First-principles data

TASK gives N on O's site with added H near the interface of amorphous HfO2 on amorphous In2O3 (0.6 Å into the amorphous In2O3 from interface 1) (remark: one site in one model; a metastable level in HSE06; the glass itself may hold the carrier; the passivant doesn't stay bonded at the defect; includes a wider rearrangement of the stack; its depth differs with its charge; the same calculation in HSE06 missed its lab check) a Fermi level above the amorphous In2O3 VBM at which charge states +2 and +1 have equal formation energy of 0.68 eV.